Simulation summary

monoclinic In₃GaN₄ [Pm], -2% biaxial strain in the (001) plane by GGA-PBE → longest distance from Ga to its first shell of neighbours 2.034 Å, strain normal to the (001) plane 1.631 %
monoclinic InGa₆AlN₈ [Cm], +3% uniaxial strain along [100] by GGA-PBEsol → longest distance from Ga to its first shell of neighbours 2.035 Å, mean transverse strain -0.666 %
GaAl4P5 [Imm2], +1% uniaxial strain along [010] by r²SCAN → longest distance from Ga to its first shell of neighbours 2.376 Å
orthorhombic InGaAlSb₃ [Imm2] by GGA-PBEsol → longest distance from Ga to its first shell of neighbours 2.675 Å